Computed values

When an H atom (of a hydroxyl; nearest O at 0.967 and 2.42 Å; its O has Zn at 1.95 Å (which has 4 O), Zn at 2.24 Å (5 O), In at 2.25 Å (6 O)) at interstitial H (charge -1; as a hydroxyl; nearest metals Zn at 2.4 Å, Zn at 2.4 Å, In at 2.5 Å, Ga at 2.6 Å and In at 2.6 Å) in non-crystalline InGaZnO4 formed by cooling at 270 kelvin per picosecond is calculated with HSE06 on r2SCAN geometries (remark: such values missed their lab check, which had only other elements; a learned potential made the glass; metals trap two of the electrons, and in HSE06 such forms are almost never as stable as charge +1), the C_Q(²H) is 0.297 MHz and the EFG asymmetry parameter η is 0.02.